crystal & space group & case & functional & remark & result \\
\hline
Ba2GeAs2 & P21/c & Si on As's site, site 4e at 0.24 0.1 0.67, in the growth that favours it most & r2SCAN+rVV10 with HSE06 band edges & - & defect formation energy at mid-gap 1.39 eV \\
Cu3VSe4 & P-43m & V on Cu's site & r2SCAN with HSE06 band edges & further charges may be stable & zero-phonon line energy E$_{ZPL}$ for capture of an electron by the defect with charge +1 1.03 eV; Franck–Condon shift for electron capture at charge +1 0.08 eV; emission peak energy for radiative electron capture in charge state +1 0.95 eV; full width at half maximum of the emission band at 300 K for electron capture at charge +1 0.15 eV \\